According to DFT-r2SCAN, cesium sodium mercury fluoride (Cs<sub>3</sub>NaHg<sub>2</sub>F<sub>9</sub>) (space group P-3m1, #164) has an average volume per atom of 18.3 Å³/atom. According to DFT-HSE06, Rb2GeBr6 (space group Fm-3m) has a theoretical smallest direct gap of 1.60 eV and a theoretical band gap with SOC of 1.53 eV. At the DFT-r2SCAN level, CrB-type YCo (space group Cmcm, #63) shows a Fermi-level DOS projected onto Y 4d orbitals (per eV per Y atom) of 0.23 and a Fermi-level DOS projected onto Co 3d orbitals (per eV per Co atom) of 0.17. According to DFT-r2SCAN, Hf2Pd2Cu2InGa (space group P-4m2) has a spectral extent of optical hyperbolicity of 0.00 eV and an average interband contribution to Im(ε) in the 800–2500 nm range of 24. According to DFT-r2SCAN, dysprosium osmium boride (Dy<sub>2</sub>OsB<sub>6</sub>) (space group Pbam, #55) has a color coordinate L* of 73, a color coordinate a* of -1, a CIELAB yellow-blue coordinate b* of 0.00 and a chroma (C*<sub>ab</sub>) of 1. At the DFT-r2SCAN level, intermetallic Zr<sub>2</sub>Pd<sub>3</sub>Cu (space group P4mm, #99) shows a g(E<sub>F</sub>) of 0.30 per eV per atom. At the DFT-r2SCAN level, intermetallic Cu<sub>9</sub>ZnGa<sub>2</sub> (space group P4/mmm, #123) shows a first-neighbor distance r(Cu–Cu) of 2.56 Å, a d<sub>NN</sub>(Cu–Zn) of 2.56 Å and a d<sub>NN</sub>(Cu–Ga) of 2.57 Å. According to DFT-r2SCAN, intermetallic Ta<sub>5</sub>W<sub>4</sub>Cu (space group P4/mmm, #123) has an absorption cross section per particle volume (C<sub>abs</sub>/V) for a small sphere immersed in water, 400 to 700 nm of 13 μm²/μm³ and an absorption cross section per particle volume (C<sub>abs</sub>/V) for a small sphere immersed in water, 700 to 1350 nm of 4.6 μm²/μm³.